At the rSCAN level, Pt2Ir2GeSi3 (Pm, no. 6) shows an electronic DOS in a window of about ±0.2 eV centered on the Fermi energy of 0.139 states/eV per atom.
According to DFT (PBE), TaW3CN3 (P3m1) has an electronic DOS in a window of about ±0.2 eV centered on the Fermi energy of 0.393 states/eV per atom.